DFT results

RuAl [Pm-3m], argon dopant on a ruthenium site
functional: DFT (PBEsol)
remark: not checked against measurements; may not be converged with the cell's size
formation energy relative to that of Ar's most stable site (extreme Ru-rich limit, where a native defect costs no energy): 0.00 eV
formation energy relative to that of Ar's most stable site (extreme Al-rich limit, where a native defect costs no energy): 0.00 eV
formation energy relative to that of Ar's most stable site (chemical potentials midway between their two extremes): 0.00 eV